Ga₄P₂AsSb [No. 160], (112̄0) slab, 4.1 Å film
functional: r2SCAN
surface energy: 0.52 J m⁻²

cubic InN, (110) slab, 3.5 Å film
functional: revTPSS
remark: doubtful: it includes the strain energy of another functional's geometry
surface energy: 1.21 J m⁻²

trigonal LiNbO₃, (112̄0) slab, 10.4 Å film
functional: PET-OMat-S (machine-learned potential)
surface energy: 0.91 J m⁻²

ZrN [P63/mmc], (10-10) surface, 5.5 Å film
functional: PBEsol
surface energy: 1.67 J m⁻²

In6SbAs2P3 [P31m], (10-10) surface, 19.5 Å film
functional: PBE
surface energy: 0.40 J m⁻²

CaHfPt2 [Amm2], (010) surface, 10.1 Å film
functional: PET-OMAD-S (machine-learned potential)
surface energy: 1.31 J m⁻²

MnFe₂Ni₉ [No. 164], (0001) slab, 18.2 Å film
functional: MACE-MPA-0 (machine-learned potential)
surface energy: 2.52 J m⁻²

RhPt [No. 166], (112̄0) slab, 8.2 Å film
functional: PBEsol
surface energy: 2.51 J m⁻²

RuIr₂NiAl₄ [No. 166], (101̄0) slab, 6.0 Å film
functional: r2SCAN
remark: doubtful: it includes the strain energy of another functional's geometry
surface energy: 2.49 J m⁻²

FeCo₄ [No. 12], (100) slab, 7.1 Å film
functional: EAM (force field)
surface energy: 2.19 J m⁻²

CsFe₂As₂ [No. 139], (101) slab, 7.2 Å film
functional: PW91
remark: doubtful: it includes the strain energy of another functional's geometry
surface energy: 0.67 J m⁻²

KIn₄ [No. 139], (100) slab, 9.9 Å film
functional: LDA
remark: doubtful: it includes the strain energy of another functional's geometry
surface energy: 0.55 J m⁻²